{"compound": "H2S on m-HfO2(-111) bearing 2.3 singly coordinated OH, 2.3 bridging OH and 2.3 molecular H2O per nm²", "system": "non-dissociative adsorption, θ = 0.76 nm⁻²", "method": "rev-vdW-DF2//r²SCAN+rVV10", "remark": "not checked against measurements; at best metastable, as a reacted form is lower in r2SCAN+rVV10", "adsorption energy, defined as E(adsorbate/surface) − E(surface) − E(free adsorbate) [eV]": -0.59}
{"compound": "MeCHO adsorbed on Ru(0001), with a full layer of H in fcc hollows", "system": "coverage 0.99 per nm², intact", "method": "vdW-DF2", "remark": "not checked against measurements; at best metastable, as a reacted form is lower in r2SCAN+rVV10", "adsorption energy, defined as E(adsorbate/surface) − E(surface) − E(free adsorbate) [eV]": -0.25}
{"compound": "HCOOH(ads) on bare monoclinic-phase WO3(001)", "system": "non-dissociative adsorption, θ = 0.92 nm⁻²", "method": "RPBE-D3//r²SCAN+rVV10", "adsorption energy, defined as E(adsorbate/surface) − E(surface) − E(free adsorbate) [eV]": -0.69}
{"compound": "adsorbed CF3COOH on alpha-quartz SiO2(0001), 9.7 geminal SiOH/nm²", "system": "non-dissociative adsorption, θ = 0.70 nm⁻²", "method": "RPBE-D3//r²SCAN+rVV10", "remark": "the same calculation in r2SCAN+rVV10 missed its lab check", "adsorption energy, defined as E(adsorbate/surface) − E(surface) − E(free adsorbate) [eV]": -0.41}
{"compound": "EtOH adsorbed on Si(111), with one Cl on each top Si atom", "system": "non-dissociative adsorption, θ = 0.87 nm⁻²", "method": "RPBE-D3//r²SCAN+rVV10", "remark": "not checked against measurements", "adsorption energy, defined as E(adsorbate/surface) − E(surface) − E(free adsorbate) [eV]": -0.23}
{"compound": "XeF2 adsorbed on bare α-Al2O3(0001)", "system": "coverage 0.73 per nm², intact", "method": "RPBE-D3//r²SCAN+rVV10", "remark": "not checked against measurements; at best metastable, as a reacted form is lower in r2SCAN+rVV10", "adsorption energy, defined as E(adsorbate/surface) − E(surface) − E(free adsorbate) [eV]": -1.27}
{"compound": "H-precovered Mo(110) (10.7 H per nm²) with adsorbed MoO2Cl2", "system": "periodic surface cell of 1.12 square nanometres", "method": "RPBE//rev-vdW-DF2", "remark": "the same calculation in rev-vdW-DF2 missed its lab check on clean surfaces; the layer rearranges into a higher form than its reference, and a lower one may exist; it may split as it lands", "energy of adsorption (negative = exothermic) [eV]": -1.76, "change in E_ads with respect to the pristine surface (positive = less strongly bound) [eV]": 1.11}
{"compound": "HfI4 adsorbed on hydroxylated monoclinic ZrO2(-111), with 4.5 bridging OH per nm²", "system": "coverage 0.75 per nm², intact", "method": "ωB97M-V//r²SCAN+rVV10", "remark": "not checked against measurements; a bond of the surface opens", "adsorption energy, defined as E(adsorbate/surface) − E(surface) − E(free adsorbate) [eV]": -3.66}
{"compound": "Hf(NMe2)4 adsorbed on β-Si3N4(0001) with 6.0 F and 6.0 NH per nm²", "system": "non-dissociative adsorption, θ = 0.67 nm⁻²", "method": "HSE06-D3//r²SCAN+rVV10", "remark": "not checked against measurements", "adsorption energy, defined as E(adsorbate/surface) − E(surface) − E(free adsorbate) [eV]": -0.74}
{"compound": "iPrOH adsorbed on bare anatase TiO2(101)", "system": "coverage 0.86 per nm², intact", "method": "ωB97M-V//r²SCAN+rVV10", "adsorption energy, defined as E(adsorbate/surface) − E(surface) − E(free adsorbate) [eV]": -1.30}
{"compound": "SiCl2 adsorbed on Rh(111) with a precoverage of 7.9 CO nm⁻²", "system": "periodic surface cell of 1.01 square nanometres", "method": "RPBE//rev-vdW-DF2", "remark": "the same calculation in rev-vdW-DF2 missed its lab check on clean surfaces", "energy of adsorption (negative = exothermic) [eV]": -1.42, "change in E_ads with respect to the pristine surface (positive = less strongly bound) [eV]": 1.11}
{"compound": "TiF4 adsorbed on the clean, buckled-dimer Ge(100)-p(2×2) surface", "system": "non-dissociative adsorption, θ = 0.78 nm⁻²", "method": "RPBE-D3//r²SCAN+rVV10", "remark": "the same calculation in r2SCAN+rVV10 missed its lab check", "adsorption energy, defined as E(adsorbate/surface) − E(surface) − E(free adsorbate) [eV]": -0.26}
{"compound": "adsorbed C2H2 on Ir(111)", "method": "rev-vdW-DF2", "remark": "this method missed its lab check", "energy of adsorption (negative = exothermic) [eV]": -3.06, "E_f (vs. CH4(g), H2(g)) [eV]": 1.45}
{"compound": "CF4/Si0.5Ge0.5(100) adsorption system, clean p(2×2) substrate with buckled dimers", "system": "non-dissociative adsorption, θ = 0.82 nm⁻²", "method": "RPBE-D3//r²SCAN+rVV10", "remark": "the same calculation in r2SCAN+rVV10 missed its lab check; one random arrangement of the alloy", "adsorption energy, defined as E(adsorbate/surface) − E(surface) − E(free adsorbate) [eV]": -0.11}
{"compound": "Zn adatom on W(110)", "method": "optB88-vdW//rev-vdW-DF2", "remark": "the same calculation in rev-vdW-DF2 missed its lab check", "energy of adsorption (negative = exothermic) [eV]": -1.45, "formation energy referenced to solid Zn [eV]": -0.39}